Relaxed structures from a DFT study of P on S's site at the Zn core of the 30° Shockley partial in ZnS (F-43m)

They can include metastable forms and reference structures, such as a clean host or a free molecule. Learned potentials proposed many of the starting structures, and made any amorphous part.

The defect in the dipole's cell (PS287Zn288, charge -1), relaxed in r2SCAN:
576
Lattice="20.4859 -18.6917 0.9476 19.2474 18.6917 -1.1336 0 0 15.2456" pbc="T T T"
Zn 12.664 9.678 -0.456
Zn 25.903 9.764 -0.531
S 12.687 12.036 -0.459
S 25.897 12.074 -0.491
S 14.91 5.803 -0.395
S 21.554 5.834 -0.36
Zn 17.109 6.579 -0.359
Zn 23.736 6.636 -0.426
S 17.099 8.922 -0.395
S 23.713 8.96 -0.443
Zn 19.301 9.708 -0.393
S 19.313 12.045 -0.376
Zn 14.904 12.798 -0.388
Zn 21.518 12.844 -0.405
Zn 21.622 3.502 -0.275
S 21.551 15.175 -0.341
Zn 17.174 15.935 -0.303
Zn 19.616 0.386 -0.085
Zn 26.172 0.442 -0.147
S 24.015 -0.388 -0.047
Zn 12.994 0.327 -0.019
S 22.012 -3.497 0.097
Zn 17.564 -2.725 0.094
Zn 24.215 -2.723 0.101
S 15.393 -3.515 0.168
S 28.751 -3.479 0.237
Zn 28.736 -5.834 0.32
S 13.267 -6.651 0.355
Zn 11.036 -2.731 0.388
Zn 30.968 -2.785 0.539
Zn 8.857 -5.838 0.551
S 8.84 -3.542 0.637
S 35.438 -3.547 0.625
Zn 4.517 -2.708 0.74
S 4.582 -0.375 0.848
S 31.169 -0.406 0.791
S 37.771 -0.415 0.756
Zn 35.601 0.379 0.8
Zn 2.422 0.41 0.913
Zn 9.139 0.307 0.964
S 35.747 2.709 0.98
Zn 4.836 3.515 1.094
Zn 31.449 3.584 1.097
Zn 29.185 0.593 1.18
S 9.327 2.674 1.223
S 31.442 5.885 1.175
S 29.241 2.849 1.315
Zn 7.123 6.59 1.257
Zn 27.02 6.687 1.348
S 11.562 5.758 1.42
S 27.012 8.993 1.366
Zn 24.812 12.868 1.426
Zn 11.576 3.37 1.468
S 24.846 5.875 1.488
Zn 13.765 6.544 1.499
Zn 20.433 6.606 1.542
S 13.775 8.904 1.457
S 20.412 8.94 1.512
Zn 15.981 9.681 1.507
Zn 22.607 9.738 1.468
S 16.006 12.028 1.518
S 22.61 12.064 1.493
Zn 18.215 12.815 1.533
S 16.12 2.708 1.613
S 22.73 2.725 1.65
Zn 18.305 3.485 1.639
Zn 24.88 3.557 1.563
S 18.241 5.823 1.554
S 18.26 15.155 1.595
Zn 20.474 15.96 1.574
S 20.727 -0.396 1.843
Zn 16.317 0.374 1.823
Zn 22.894 0.397 1.825
S 14.17 -0.412 1.89
S 27.309 -0.396 1.889
S 23.084 -15.945 2.024
S 18.69 -3.505 2.008
S 25.356 -3.49 2.042
Zn 20.876 -2.727 1.986
Zn 18.706 -15.175 2.057
S 18.764 -12.844 2.127
S 25.375 -12.831 2.119
Zn 20.971 -12.052 2.101
S 20.987 -9.717 2.121
Zn 23.194 -8.941 2.127
S 16.557 -6.618 2.147
S 23.186 -6.601 2.093
Zn 18.745 -5.831 2.09
Zn 25.393 -5.837 2.128
Zn 14.263 -2.729 2.07
Zn 27.569 -2.742 2.086
Zn 14.403 -12.048 2.206
S 14.391 -9.737 2.246
S 27.622 -9.742 2.198
Zn 16.583 -8.938 2.164
S 29.851 -6.625 2.244
Zn 29.838 -8.989 2.29
Zn 12.16 -5.869 2.268
S 12.126 -3.582 2.257
Zn 9.97 -8.934 2.389
S 9.955 -6.632 2.44
Zn 32.069 -5.885 2.391
S 32.109 -3.524 2.449
Zn 34.344 -2.773 2.533
S 5.58 -3.507 2.633
Zn 7.796 -2.695 2.563
S 7.835 -0.389 2.748
S 34.471 -0.424 2.69
Zn 32.325 0.418 2.716
Zn 38.877 0.392 2.669
S 1.316 -0.392 2.81
Zn 5.707 0.406 2.759
Zn 34.684 3.517 2.892
S 5.932 2.746 3
S 32.474 2.73 2.991
Zn 8.204 3.435 3.114
Zn 30.343 6.67 3.095
Zn 28.116 3.617 3.236
S 8.221 5.806 3.17
S 28.14 5.912 3.24
Zn 10.448 6.541 3.309
S 10.456 8.911 3.262
Zn 25.903 9.764 3.281
S 25.896 12.074 3.321
S 12.766 2.666 3.416
S 14.91 5.803 3.417
Zn 23.729 6.644 3.394
S 17.099 8.922 3.416
S 23.71 8.965 3.372
Zn 12.666 9.676 3.356
Zn 19.3 9.709 3.418
S 12.69 12.034 3.355
S 19.314 12.045 3.435
Zn 14.906 12.798 3.423
Zn 21.518 12.844 3.406
S 25.998 2.748 3.474
Zn 14.955 3.452 3.497
Zn 21.612 3.509 3.543
S 21.55 5.838 3.455
Zn 17.108 6.579 3.453
S 21.551 15.175 3.47
Zn 17.176 15.936 3.507
S 19.438 2.718 3.562
S 10.934 -0.541 3.699
S 17.444 -0.399 3.747
Zn 19.608 0.388 3.731
Zn 26.152 0.44 3.731
S 24.018 -0.398 3.754
Zn 12.995 0.326 3.792
Zn 21.998 -15.167 3.933
S 22.008 -3.499 3.908
Zn 17.562 -2.726 3.905
Zn 24.205 -2.736 3.927
S 19.781 -15.964 3.955
S 22.062 -12.829 4.003
Zn 17.678 -12.054 4.038
Zn 24.281 -12.055 4.023
S 24.303 -9.71 4.038
Zn 19.882 -8.94 4.027
S 19.863 -6.609 3.999
Zn 22.061 -5.835 3.992
S 15.392 -3.517 3.98
S 28.749 -3.454 4.044
S 15.476 -12.853 4.103
S 17.682 -9.728 4.065
Zn 26.52 -8.953 4.093
S 26.524 -6.596 4.05
Zn 15.44 -5.833 4.055
Zn 28.737 -5.831 4.127
Zn 13.286 -8.958 4.161
S 13.265 -6.655 4.166
Zn 11.036 -2.732 4.199
S 11.079 -9.717 4.279
Zn 8.856 -5.838 4.363
S 8.84 -3.542 4.449
S 35.44 -3.546 4.436
Zn 30.983 -2.783 4.353
Zn 4.517 -2.708 4.552
S 31.179 -0.406 4.616
S 37.766 -0.413 4.565
Zn 35.595 0.379 4.605
S 4.583 -0.375 4.659
Zn 2.423 0.411 4.723
Zn 9.139 0.307 4.775
S 35.742 2.709 4.787
Zn 4.836 3.517 4.905
Zn 31.459 3.593 4.914
S 9.327 2.674 5.034
S 31.443 5.891 4.988
Zn 29.243 0.617 5.107
S 29.247 2.864 5.143
Zn 7.123 6.593 5.068
S 11.563 5.757 5.231
Zn 27.022 6.678 5.158
S 27.012 8.985 5.174
Zn 24.812 12.869 5.238
Zn 11.576 3.37 5.28
S 24.85 5.86 5.293
Zn 13.766 6.544 5.311
S 13.776 8.903 5.269
S 20.41 8.942 5.325
Zn 15.982 9.681 5.318
Zn 22.605 9.741 5.283
S 16.007 12.029 5.329
S 22.608 12.066 5.306
Zn 18.216 12.816 5.344
S 16.119 2.708 5.426
Zn 24.887 3.542 5.376
S 18.239 5.824 5.367
Zn 20.43 6.609 5.358
S 18.261 15.155 5.406
Zn 20.475 15.961 5.385
S 22.733 2.721 5.457
Zn 18.302 3.486 5.455
Zn 16.315 0.373 5.638
Zn 22.895 0.395 5.64
S 14.169 -0.413 5.702
S 20.729 -0.397 5.651
S 27.323 -0.386 5.665
S 23.085 -15.944 5.835
S 18.689 -3.505 5.819
Zn 20.874 -2.728 5.803
Zn 18.703 -15.175 5.866
S 18.762 -12.844 5.937
S 25.375 -12.829 5.93
Zn 20.97 -12.052 5.912
S 20.987 -9.716 5.932
Zn 23.195 -8.94 5.94
S 23.187 -6.599 5.906
Zn 18.745 -5.832 5.903
Zn 25.394 -5.839 5.945
S 25.357 -3.488 5.858
Zn 14.262 -2.73 5.882
Zn 27.569 -2.749 5.911
Zn 14.405 -12.044 6.019
S 27.622 -9.738 6.008
Zn 16.584 -8.937 5.976
S 16.557 -6.618 5.959
S 14.391 -9.735 6.058
Zn 29.838 -8.985 6.1
S 29.849 -6.616 6.051
Zn 12.159 -5.871 6.079
S 12.126 -3.584 6.068
Zn 9.969 -8.937 6.199
Zn 32.071 -5.885 6.204
S 9.954 -6.635 6.251
S 32.111 -3.524 6.263
Zn 34.347 -2.774 6.345
S 5.579 -3.506 6.444
Zn 7.795 -2.695 6.375
S 34.481 -0.425 6.503
Zn 32.344 0.422 6.544
Zn 38.878 0.393 6.476
S 1.317 -0.391 6.619
S 7.835 -0.389 6.559
Zn 5.706 0.407 6.57
Zn 34.69 3.52 6.703
S 5.931 2.746 6.811
S 32.479 2.734 6.805
Zn 8.203 3.435 6.925
Zn 30.344 6.673 6.911
S 8.221 5.806 6.981
Zn 28.117 3.625 7.073
S 28.14 5.917 7.055
Zn 10.448 6.541 7.119
S 10.456 8.911 7.07
Zn 25.903 9.761 7.091
S 25.896 12.072 7.131
S 12.766 2.666 7.228
S 14.909 5.803 7.229
Zn 23.734 6.636 7.204
S 17.098 8.923 7.228
S 23.712 8.958 7.18
Zn 12.666 9.677 7.167
Zn 19.299 9.71 7.232
S 12.69 12.035 7.167
S 19.313 12.046 7.248
Zn 14.907 12.798 7.235
Zn 21.517 12.846 7.219
S 26.003 2.744 7.283
Zn 14.954 3.453 7.31
S 21.552 5.835 7.264
Zn 17.107 6.58 7.266
S 21.551 15.176 7.282
Zn 17.177 15.935 7.319
S 19.441 2.717 7.372
Zn 21.617 3.505 7.357
S 10.933 -0.541 7.51
Zn 19.613 0.387 7.546
Zn 26.155 0.435 7.55
S 17.447 -0.399 7.558
S 24.02 -0.4 7.558
Zn 12.994 0.326 7.605
Zn 21.998 -15.167 7.743
S 22.009 -3.499 7.72
Zn 17.563 -2.725 7.718
S 19.781 -15.963 7.763
S 22.063 -12.828 7.813
Zn 17.68 -12.053 7.85
Zn 24.282 -12.055 7.835
S 24.304 -9.709 7.849
Zn 19.883 -8.939 7.839
S 19.864 -6.608 7.811
Zn 22.062 -5.834 7.806
S 15.393 -3.517 7.791
Zn 24.207 -2.736 7.752
S 15.478 -12.85 7.914
S 17.683 -9.726 7.877
Zn 26.521 -8.951 7.906
S 26.526 -6.594 7.863
Zn 15.441 -5.832 7.867
Zn 28.739 -5.826 7.941
S 28.751 -3.447 7.854
Zn 13.286 -8.957 7.974
S 13.266 -6.654 7.977
Zn 11.036 -2.733 8.01
S 11.079 -9.715 8.091
Zn 8.856 -5.84 8.174
S 35.442 -3.546 8.247
Zn 30.987 -2.774 8.169
S 8.84 -3.543 8.259
Zn 4.516 -2.707 8.363
S 31.183 -0.399 8.429
S 37.776 -0.414 8.374
Zn 35.609 0.383 8.416
S 4.582 -0.374 8.47
Zn 2.422 0.411 8.534
Zn 9.139 0.306 8.587
S 35.75 2.712 8.596
Zn 4.835 3.515 8.716
Zn 31.46 3.597 8.731
S 9.327 2.674 8.845
S 31.445 5.895 8.801
Zn 29.241 0.611 8.949
Zn 7.123 6.591 8.879
S 29.253 2.863 8.965
S 11.562 5.758 9.043
Zn 27.021 6.684 8.974
S 27.012 8.99 8.985
Zn 24.812 12.868 9.048
Zn 11.575 3.37 9.091
S 24.852 5.856 9.102
Zn 13.765 6.544 9.123
S 13.775 8.904 9.081
S 20.411 8.94 9.135
Zn 15.981 9.682 9.131
Zn 22.606 9.738 9.092
S 16.006 12.029 9.142
S 22.609 12.064 9.116
S 16.12 2.708 9.237
Zn 24.897 3.533 9.2
S 18.241 5.823 9.178
Zn 20.433 6.607 9.168
Zn 18.214 12.817 9.157
S 18.26 15.156 9.219
Zn 20.474 15.961 9.198
S 22.738 2.719 9.266
Zn 18.305 3.485 9.266
Zn 16.317 0.374 9.449
S 14.17 -0.412 9.514
S 20.738 -0.395 9.462
S 27.31 -0.38 9.457
Zn 22.913 0.391 9.465
S 23.084 -15.944 9.646
S 18.691 -3.503 9.63
Zn 20.877 -2.725 9.618
Zn 18.709 -15.173 9.676
S 18.765 -12.842 9.747
S 25.375 -12.83 9.741
Zn 20.973 -12.051 9.723
S 20.989 -9.715 9.743
S 23.189 -6.598 9.717
Zn 18.747 -5.83 9.714
S 25.361 -3.486 9.673
Zn 14.263 -2.729 9.693
Zn 27.574 -2.733 9.735
Zn 14.407 -12.042 9.832
S 27.623 -9.741 9.819
Zn 16.585 -8.936 9.788
Zn 23.196 -8.939 9.752
S 16.558 -6.616 9.77
Zn 25.396 -5.833 9.762
S 14.393 -9.733 9.87
Zn 29.838 -8.987 9.909
S 29.852 -6.623 9.857
Zn 12.159 -5.869 9.891
S 12.126 -3.582 9.88
Zn 9.97 -8.935 10.012
Zn 32.069 -5.88 10.015
S 9.955 -6.633 10.062
S 32.112 -3.52 10.075
Zn 34.346 -2.772 10.156
Zn 7.795 -2.695 10.186
S 5.579 -3.507 10.255
S 34.499 -0.424 10.308
Zn 38.878 0.392 10.291
S 1.317 -0.391 10.432
S 7.835 -0.389 10.371
Zn 5.706 0.406 10.381
Zn 32.366 0.43 10.355
Zn 34.7 3.525 10.514
S 5.931 2.745 10.623
S 32.494 2.745 10.614
Zn 8.203 3.435 10.736
Zn 30.345 6.676 10.724
S 8.22 5.805 10.792
Zn 28.111 3.627 10.895
S 28.141 5.925 10.864
Zn 10.447 6.542 10.931
S 10.455 8.912 10.882
Zn 25.903 9.764 10.902
S 25.896 12.074 10.943
S 12.766 2.667 11.039
S 14.909 5.803 11.04
Zn 23.736 6.636 11.011
S 17.099 8.922 11.039
S 23.713 8.959 10.99
Zn 12.664 9.678 10.979
Zn 19.3 9.709 11.042
S 12.688 12.035 10.977
Zn 14.904 12.799 11.047
Zn 21.518 12.845 11.029
S 26.008 2.728 11.091
Zn 14.955 3.453 11.121
S 21.554 5.834 11.074
Zn 17.108 6.579 11.077
S 19.313 12.045 11.059
S 21.551 15.175 11.094
Zn 17.174 15.935 11.131
S 19.443 2.717 11.183
Zn 21.622 3.502 11.167
S 10.934 -0.54 11.321
S 17.449 -0.398 11.368
S 24.047 -0.39 11.366
Zn 12.995 0.327 11.416
Zn 19.617 0.386 11.354
S 22.013 -3.496 11.53
Zn 17.564 -2.724 11.529
Zn 26.243 0.4 11.485
S 19.781 -15.964 11.576
Zn 21.998 -15.168 11.556
S 22.063 -12.83 11.625
Zn 24.281 -12.057 11.646
Zn 19.885 -8.937 11.65
S 19.866 -6.607 11.621
Zn 22.064 -5.83 11.618
S 15.394 -3.515 11.603
Zn 24.215 -2.722 11.573
S 15.485 -12.846 11.725
Zn 17.685 -12.049 11.661
S 17.686 -9.724 11.688
S 24.303 -9.713 11.66
Zn 26.52 -8.955 11.716
S 26.526 -6.603 11.674
Zn 15.442 -5.83 11.678
Zn 28.74 -5.829 11.747
S 28.757 -3.474 11.657
Zn 13.288 -8.954 11.785
S 13.267 -6.651 11.789
Zn 11.036 -2.731 11.822
S 11.081 -9.711 11.903
Zn 8.857 -5.839 11.985
Zn 30.973 -2.75 11.975
S 8.84 -3.542 12.071
S 35.439 -3.546 12.06
Zn 4.517 -2.708 12.175
S 31.216 -0.382 12.219
S 37.774 -0.414 12.189
Zn 35.604 0.38 12.232
S 4.582 -0.375 12.282
Zn 2.422 0.41 12.347
Zn 9.139 0.307 12.398
S 35.749 2.71 12.411
Zn 4.835 3.515 12.528
Zn 31.479 3.617 12.54
S 31.46 5.913 12.612
S 9.327 2.674 12.657
Zn 7.122 6.59 12.69
Zn 29.27 0.637 12.819
S 29.286 2.91 12.766
Zn 27.021 6.687 12.781
S 27.012 8.994 12.797
Zn 11.575 3.371 12.902
S 11.562 5.758 12.854
S 24.851 5.861 12.911
Zn 13.765 6.544 12.934
S 13.775 8.904 12.892
S 20.412 8.939 12.946
Zn 15.981 9.682 12.942
Zn 22.607 9.738 12.902
S 22.61 12.064 12.927
Zn 24.812 12.868 12.86
S 16.121 2.708 13.048
Zn 24.902 3.535 12.989
S 18.242 5.823 12.988
Zn 20.434 6.606 12.977
S 16.005 12.029 12.953
Zn 18.214 12.816 12.968
S 18.26 15.155 13.03
Zn 20.473 15.96 13.009
S 22.74 2.717 13.077
Zn 18.306 3.485 13.075
S 14.17 -0.411 13.325
S 20.74 -0.395 13.272
Zn 16.318 0.374 13.259
Zn 22.919 0.384 13.255
S 18.692 -3.502 13.442
Zn 20.879 -2.725 13.424
P 27.382 -0.387 13.354
S 23.084 -15.945 13.458
Zn 18.707 -15.175 13.49
Zn 20.972 -12.054 13.535
S 23.182 -6.609 13.528
Zn 18.749 -5.828 13.525
S 25.36 -3.512 13.479
Zn 14.263 -2.729 13.505
Zn 27.576 -2.666 13.523
S 18.764 -12.844 13.56
S 25.375 -12.831 13.553
Zn 14.418 -12.033 13.642
S 20.986 -9.719 13.555
S 27.622 -9.742 13.631
Zn 16.59 -8.931 13.599
Zn 23.193 -8.945 13.562
S 16.56 -6.613 13.581
Zn 25.389 -5.84 13.567
S 14.398 -9.725 13.681
Zn 29.837 -8.986 13.722
S 29.848 -6.623 13.673
Zn 12.16 -5.868 13.702
S 12.127 -3.582 13.691
Zn 9.97 -8.934 13.823
Zn 32.064 -5.879 13.824
S 9.955 -6.631 13.874
S 32.106 -3.52 13.88
Zn 34.34 -2.773 13.968
Zn 7.796 -2.695 13.998
S 5.58 -3.507 14.067
S 34.491 -0.426 14.129
Zn 38.877 0.392 14.104
S 1.316 -0.392 14.245
S 7.835 -0.389 14.182
Zn 5.706 0.406 14.193
Zn 32.348 0.412 14.153
Zn 34.694 3.518 14.328
S 5.931 2.745 14.435
S 32.489 2.729 14.428
Zn 8.203 3.435 14.548
Zn 30.345 6.678 14.531
S 8.22 5.805 14.604
Zn 28.111 3.637 14.668
S 28.14 5.934 14.677
Zn 10.447 6.541 14.743
S 10.454 8.912 14.694
S 12.766 2.667 14.85
S 25.99 2.781 14.922
Zn 14.955 3.453 14.932
S 19.443 2.717 14.994
S 10.934 -0.54 15.133
S 17.449 -0.398 15.179
S 19.781 -15.965 15.39
Zn 21.997 -15.168 15.368
S 22.062 -12.831 15.437
S 19.864 -6.608 15.433
Zn 22.063 -5.83 15.425
S 15.482 -12.851 15.538
Zn 17.682 -12.052 15.473
Zn 24.281 -12.058 15.458
S 17.685 -9.726 15.5
S 24.302 -9.714 15.472
Zn 26.519 -8.956 15.528
Zn 19.884 -8.938 15.461
S 26.523 -6.605 15.485
Zn 15.443 -5.831 15.49
Zn 13.288 -8.954 15.596
S 11.081 -9.709 15.715
